HSE06-D3(BJ)//r2SCAN+rVV10 with a ωB97M-V cluster correction run on α-cristobalite SiO2(101) with 4.9 single silanols per nm², reaction O-Y(MeCp)2* + H2O → O-Y(MeCp)(OH)* + MeCpH (co-reactant's ligand exchange; following O-H* + Y(MeCp)3 → O-Y(MeCp)2* + MeCpH; the grafted Y is bonded to one O and one OH of the surface), 1.63 nm² cell (remark: r2SCAN+rVV10 missed its lab check on barriers; the path ends above the lowest product, and the step's own rise may be far lower) finished: overall barrier height including desorption, max(E_j − E_i) over all states i and later states j = 1.80 eV
r2SCAN ΔSCF on r2SCAN+rVV10 geometries run on hydroxyl-covered m-HfO₂(1̄11) with terminal OH at 2.3/nm², bridging OH at 2.3/nm² and H₂O at 2.3/nm², O atom (bonded to H and C; donating an H bond to O) of intact adsorbed acetic acid, coverage 0.76 × 10¹⁴ cm⁻² (remark: not checked against measurements; at best metastable, as a reacted form is lower) finished: ΔBE(O 1s) vs. O bonded to H and C in AcOH(g) = -2.06 eV, initial-state part of the O 1s BE shift, referenced to O bonded to H and C in gaseous AcOH = -0.18 eV, final-state (screening) part of the O 1s shift relative to O bonded to H and C in gaseous AcOH = -1.88 eV
LAK on r2SCAN geometries run on amorphous GaZnO_x (Ga/Zn = 1/1), O atom (bonded to 1 Ga and 3 Zn; 3.98 Å from the defect) at an O vacancy (charge 0; the missing O was bonded to 1 Ga and 2 Zn; nearest metals Ga at 1.5 Å, Zn at 1.8 Å, Zn at 2.1 Å, Ga at 2.8 Å and Ga at 3.3 Å) (remark: such values missed their lab check; a learned potential made the glass) finished: ¹⁷O quadrupole coupling C_Q (eQV_zz/h) = 2.12 MHz
PBEsol on HSE06 geometries run on aluminium nitride (AlN), (Be_Al–Ge_Al) defect complex, charge -1, spin 1/2, about Cs symmetry, nucleus: Ge with 4 N at 1.95 to 2.00 Å, part of the defect and with the most spin (remark: this charge is never the stable one; the isotropic part lacks core polarization) finished: ⁷³Ge Fermi contact hyperfine interaction = -461 MHz, ⁷³Ge axial hyperfine parameter b (defined by A∥ = a + 2b) = -5.36 MHz
PBEsol ΔSCF on r2SCAN+rVV10 geometries run on (1̄11)-oriented monoclinic ZrO₂ after surface hydroxylation (4.5 × 10¹⁴ OH/cm² in bridging sites), Cl atom (bonded to 2 F, and to O of the surface) of intact adsorbed ClF3, coverage 0.75 × 10¹⁴ cm⁻² (remark: not checked against measurements; at best metastable, as a reacted form is lower; less sure, as electrons probably drifted into a level that the hole pulls down) finished: XPS chemical shift of Cl 2p3/2 vs. Cl bonded to 3 F in ClF₃(g) = -4.61 eV
r2SCAN molecular dynamics run on free monolayer of h-BN, one impact of a neutral 5 eV H atom, incident along the normal, aimed at a point 0.1 Å from the highest B atom, on a line that passes 0.10 Å from B at the top and 1.38 Å from N at the top, slab at 0 K (remark: one trajectory, not a mean) finished: final KE of the retained atoms (t = 77 fs) = 0.34 eV, potential-energy increase ΔE_p in the final frame, at 77 fs = 0.39 eV, accumulated damping loss E_damp to the surrounding solid at the last time step (t = 77 fs) = 0.00 eV
DFT-r2SCAN run on amorphous indium gallium zinc oxide with an atomic ratio of In:Ga:Zn = 2:1:3, Zn atom (bonded to 4 O; 3.74 Å from the defect) at interstitial H (charge +1; as a hydroxyl; nearest metals Zn at 2.2 Å, Zn at 2.4 Å, Zn at 2.4 Å, Zn at 2.5 Å and Zn at 3.2 Å) (remark: not checked against measurements; a learned potential made the glass; includes a lasting rearrangement of the glass; without the cell's charged background, about 0.2 eV higher per unit of positive charge; with the core hole its sign may differ) finished: initial-state zinc 1s core-electron binding energy minus its mean value in the film without defects = -0.40 eV, defect-induced initial-state shift in the Zn 1s binding energy of the same atom = 0.04 eV
harmonic transition-state theory on optB88-vdW//rev-vdW-DF2 run on reaction CHCHCCH* + O* → CHCCHC* + OH* on the Ir(100) surface (remark: the same calculation in rev-vdW-DF2 missed its lab check on barriers) finished: log10 of the forward rate constant in site⁻¹ s⁻¹ at 200 °C and unit coverages = 2.5, log10 of the forward rate constant in site⁻¹ s⁻¹ at 300 °C and unit coverages = 4.3, log10 of the forward rate constant in site⁻¹ s⁻¹ at 400 °C and unit coverages = 5.6, log10 of the site-normalized backward rate constant in s⁻¹ at unit coverages, 300 °C = 6.0
r2SCAN+rVV10 run on one N₂ molecule on free-standing trigonal-prismatic (1H) monolayer MoS₂ with a vacancy cluster of one Mo and all six surrounding S, translocation transition state (remark: the gas bonds to the opening on its way, and may stay there; the molecule can also react with the sheet) finished: highest harmonic normal-mode frequency of the guest with all host atoms fixed = 2414 cm^-1, harmonic frequency of the adsorbate's 2nd highest mode (frozen substrate) = 218 cm^-1, 3rd highest guest harmonic frequency in the rigid-membrane approximation = 139 cm^-1
HSE06 on r2SCAN geometries run on amorphous InZnO_x (In/Zn = 1/2), In atom (bonded to 6 O; 2.98 Å from the defect) at interstitial H (charge -1; as H on metal; nearest metals Zn at 1.8 Å, In at 2.0 Å, Zn at 2.8 Å, Zn at 3.0 Å and In at 3.0 Å) (remark: such values missed their lab check, which had only other elements; a learned potential made the glass; usually not the lowest form at this charge) finished: C_Q (e²qQ/h) of ¹¹⁵In = -107 MHz
a mean-field microkinetic model on rev-vdW-DF2 (worse than guessing on published processes) run on thermal atomic layer deposition of rhodium on Rh(111) with (EtCp)Rh(CHD) followed by O₂ and then H₂, doses: 10 Pa for 2 s then 100 Pa for 10 s then 100 Pa for 10 s, with 5 s purges, chd: 1,3-cyclohexadiene (remark: this model missed its lab check; the model has no sink for the precursor's carbon, so any that stays limits growth; no growth of Rh; that may be false, as this functional puts deposition too far uphill) finished: net Rh GPC at 100 °C = 0.056 atoms/nm²
DFT-r2SCAN run on Gd-doped polar orthorhombic HfO₂ (Pca2₁) with Gd on 6.25% of cation sites and charge-compensating vacancies on 1.56% of O sites, film orientation (001), biaxial strain +1%, one Hf₃₀Gd₂O₆₃ SQS, switching path: uniform, via Pbcm, oxygen through the cation planes (remark: not checked against measurements) finished: barrier height for polarization switching = 177.7 meV per formula unit, energy offset of the reversed-polarization state from the starting state, without dopant migration = 4.4 meV per formula unit, half of the polarisation reversal 2P_s along the c-axis = 69.6 μC cm⁻²
r2SCAN+rVV10 run on clean Si(001)-2×1, band of the symmetric C-H stretch of CH3 bonded to Si (one mode per cell) at the reacting site after the step SiH3CH3(g) → SiH2CH3* + H* (at neighbouring atoms of two dimers in one row (bare Ge and bare Ge)), 2.4 nm² cell (remark: not checked against measurements; the product may have lower forms) finished: per-cell infrared absorption intensity for light polarized normal to the surface = 0.2 km/mol
r2SCAN molecular dynamics run on initially clean Cu(111) with 4.6 I atoms added per nm², recoil ejection of CuI from the surface, CuI kicked as a unit along the outward surface normal, shared ligands included, bound by 9 Cu-Cu and 2 I-Cu bonds, Cu 2.22 Å below the topmost atom, 0.66 nm² supercell, T = 0 K, one 6.109 eV recoil trajectory finished: Δz of CuI at 190.18 fs = 3.58 Å, Δz of CuI at 226.05 fs = 4.06 Å, Δz of CuI at 261.74 fs = 4.50 Å, Δz of CuI at 309.57 fs = 5.04 Å, Δz of CuI at 363.38 fs = 5.55 Å, Δz of CuI at 429.15 fs = 6.00 Å
LAK on r2SCAN geometries run on heavily titanium-doped GaN (P63mc, 6.25% of the gallium replaced, 2.7×10²¹ dopant atoms/cm³), periodic array of neutral dopants, undoped r2SCAN lattice, site symmetry m, no SOC (remark: the same calculation in HSE06 missed its lab check; another form is close in energy, and other methods may prefer it; dopant states pin the Fermi level, so the carrier count is an estimate) finished: Burstein–Moss shift ΔE_BM (undoped host, rigid bands, same electron concentration) = 0.511 eV, rigid-band electron optical effective mass of the undoped host at equal carrier density = 0.280 m0, unscreened plasma energy of the undoped host in the rigid-band approximation at the same electron concentration = 0.901 eV
harmonic transition-state theory on rev-vdW-DF2 run on reaction Ru(Me-amd)2(CO)2* → Ru(Me-amd)(CO)2* + Me-amd* on Ru(0001) precovered with 10.1 H per nm², 1.59 nm² cell, Me-amd: N,N'-dimethylacetamidinate (remark: this method missed its lab check on clean surfaces' barriers; the search may have missed a lower arrangement of the layer; may be too fast, as any rise to the separated fragments isn't counted) finished: 200 °C forward rate constant, log10(k/s⁻¹) = 10.0